First-principles data

SiO₂ on (111)-oriented Si, Si atom (bonded to 3 Si at 2.36 to 2.37 Å; 0.0 Å from the defect's centre; 0.4 Å into the Si from the interface) at a Si dangling bond (backed by three Si, a centre of the Pb family) (charge -1; 0.4 Å into the Si from the interface) in a stack by HSE (remark: one small model of the interface) -> ground-state Si partial charge from intrinsic atomic orbitals -0.28 e
SiO2 on the polar faces of 4H-SiC (model 2), Si atom (bonded to 4 O at 1.59 to 1.62 Å; 4.7 Å into the amorphous SiO2 from the interface at the Si face (0001) of 4H-SiC) in a stack by HSE (remark: one small model of the interface) -> ground-state Si partial charge from intrinsic atomic orbitals 1.85 e